Computed values

Ru(0001)-p(2×2)-O (θ = 1/4, hcp sites), surface Ru atom (bonded to O and 9 Ru, and to 2 C of the adsorbate; 1.0 Å below the adsorbate-free surface's top heavy atom) beside intact adsorbed benzaldehyde, areal coverage of 0.99 per square nanometer by RPBE ΔSCF on r2SCAN+rVV10 geometries (remark: its lab check passed, but had no case like this; a bond of the surface opens) => Ru 3d5/2 XPS peak position on a Fermi-referenced binding-energy scale calibrated with one measured line 280.01 eV, ΔBE(Ru 3d5/2) vs. the substrate peak 0.02 eV